Computed values

With r2SCAN, we obtain for the (12-32) rhombohedral Hf2MnAl3 surface (space group R-3m, no. 166) a surface energy of 2.01 J/m².